{"compound": "AlMe2Cl adsorbed on dried amorphous SiO2, with strained, exposed Si and 1.4 free OH per nm²", "system": "intact molecule, surface coverage 0.69 nm^-2", "method": "r2SCAN+rVV10", "remark": "one small patch, and a learned potential made the glass; the surface is metastable, as it has a lower form; at best metastable, as a reacted form is lower in r2SCAN+rVV10", "surface distortion energy [eV]": 1.85, "molecular deformation energy on adsorption [eV]": 0.76, "interaction energy of adsorbate and substrate frozen in their adsorbed geometries [eV]": -4.40, "E_c^nl contribution to E_ads [eV]": -0.28}
{"compound": "amorphous InGaZnO4 cooled from the melt at 270 K/ps", "system": "In atom (bonded to 6 O at 2.07 to 2.30 Å), undefected host, quenched structure no. 2", "method": "r2SCAN with semicore states", "remark": "such values missed their lab check, which had only other elements; a learned potential made the glass", "¹¹⁵In nuclear quadrupole coupling constant (C_Q) [MHz]": -130}
{"compound": "the reaction BH3* → BH2* + H* on Mo(110) precovered with 8.9 Cl per nm²", "system": "1.12 nm² cell", "method": "harmonic transition-state theory on RPBE//rev-vdW-DF2", "remark": "any barrier to entering the layer is left out", "common logarithm of the reaction probability per surface collision from the gas phase at 300 °C, layer blocking not included": -3.8}
{"compound": "α-PbO2-type TiO2 with 1 Zn for Ti and 1 O vacancy in 8 formula units", "system": "lowest arrangement found, stress-free", "method": "LDA", "remark": "the same calculation in r2SCAN+rVV10 missed its lab check; these methods wrongly put other TiO2 phases below rutile; the α-PbO2-type cell's phonons weren't tested", "total energy with respect to the rutile phase [meV per formula unit]": 5.2}
{"compound": "In-Ga-Zn oxide (amorphous, 5:1:3 metal atomic ratio)", "system": "O atom (bonded to 2 In and 2 Zn; 3.23 Å from the defect) at interstitial H (charge -1; as a hydroxyl; nearest metals Zn at 2.4 Å, Zn at 2.5 Å, In at 2.5 Å, In at 2.9 Å and In at 3.3 Å)", "method": "r²SCAN", "remark": "not checked against measurements; a learned potential made the glass; it may ionize in a larger cell; metals trap two of the electrons, and in HSE06 such forms are almost never as stable as charge +1; includes a lasting rearrangement of the glass; without the cell's charged background, about 0.2 eV higher per unit of positive charge; with the core hole its sign may differ", "O 1s binding energy shift in the initial-state approximation, relative to the O mean in the pristine film [eV]": -0.25, "O 1s binding energy shift in the initial-state approximation, relative to the same atom without the defect [eV]": -0.36}
{"compound": "aqueous equilibrium [AsO2(OH)2]⁻ + C6H6O2 ⇌ [As(C6H4O2)(OH)4]⁻", "system": "ligand, in any protonation state: catecholate", "method": "r2SCAN-D4/SMD//B3LYP-D4 with no outer waters", "remark": "not checked against measurements, and ωB97M-V/SMD's mean absolute error on binding constants is 8.1 log units", "log10(K_eq) at T = 25 °C": 1.8}
{"compound": "gas-phase reaction AlCl2(OH) → AlCl2 + OH", "method": "a collision-limit estimate on CCSD(T)//PBE0-D3(BJ)", "remark": "not checked against measurements", "log10 of an upper bound on the high-pressure rate constant in s⁻¹ at 200 °C": -40.9, "log10 of an upper bound on the high-pressure rate constant in s⁻¹ at 300 °C": -30.7, "log10 of an upper bound on the high-pressure rate constant in s⁻¹ at 400 °C": -23.5}
{"compound": "gaseous Sr(allyl)2", "system": "name: bis(allyl)strontium", "method": "ωB97X-D3(BJ)", "smallest strontium–carbon internuclear separation (central atom to ligand) [Å]": 2.689, "max. central atom-ligand distance d(Sr-C) [Å]": 2.734, "allyl-Sr-allyl angle [degrees]": 175}